Calculated properties

Task: estimate the RPBE on r²SCAN geometries result for slip by 1/3[-12-10] on (10-10) in Re (P63/mmc) (stretched by 3% perpendicular to the plane, with the work term for that constant stress included) (remark: not checked against measurements).
Answer: γus (normal relaxation only) 607 mJ/m²

Task: estimate the r²SCAN result for slip by 1/3[-12-10] on (10-10) in ZnO (P63mc) (between atomic planes 0.93 Å apart, between its closer planes) (remark: not checked against measurements).
Answer: unstable SFE with both in-plane and out-of-plane relaxation 1534 mJ/m² and normalized displacement at the GSFE curve maximum, with sideways relaxation also allowed 0.5

Q: What does HSE06 on r²SCAN geometries give for slip by 1/6[11-2] on (111) in ZnSe (F-43m) (glide set, ε⊥ = −3% (tension positive), work against the corresponding fixed normal stress included) (remark: not checked against measurements)?
A: The γus (normal relaxation only) is 815 mJ/m² and the GSFE at full slip (normal relaxation only) is 19.1 mJ/m².

Task: estimate the r²SCAN result for slip by 1/2[1-10] on (110) in BeTe (F-43m) (remark: not checked against measurements).
Answer: γus (normal relaxation only) 1235 mJ/m², normalized displacement at the GSFE curve maximum, with atoms relaxed only normal to the fault plane 0.5 and peak restoring shear stress from the GSFE curve, normal-only relaxation 11.90 GPa